DFT results

crystal, symmetry, method, polarization-averaged long-wavelength refractive index
CsScS2, P-3m1, DFT-PBEsol, 2.475